Mg12Ga6Sn (R-3) was studied in r2SCAN, where its electron occupation of the 5p subshell per tin atom equals 4.1 and its Sn 5p-band center vs. EF (occupied states) equals -2.95 eV.
Ag2CdGeTe2Se2 (Fmm2) was studied in GW (G₀W₀@HSE06), where its QP weight at the VBM equals 0.75 and its quasiparticle weight at the conduction band minimum equals 0.77.
Within r2SCAN shifted to the HSE06 gap, SrAg(CO3)2 (C2/c) is found to have a refractive index along c* at a wavelength of 589 nm of 0.70, a refractive index along the b axis at 589 nm of 1.67 and a na(589 nm) of 2.06.
Cu2TcBr6 (R-3) was studied in r2SCAN+rVV10, where its θCW equals -114 K.